Calculations on AlPdPt6 (P4/mmm) with r²SCAN yield a mean interband ε2 from 800 to 2500 nm of 59.